Calculated properties

With ωB97X-D3(BJ), we obtain for gaseous PhNO2⁻ (doublet, anion of: nitrobenzene) a bond distance d(N–O) of 1.275 Å, a bond distance d(N–C) of 1.388 Å, a shortest carbon–carbon bond length of 1.390 Å, a longest C–C bond distance of 1.421 Å, a smallest carbon-hydrogen bond distance of 1.091 Å and a longest C–H bond distance of 1.096 Å.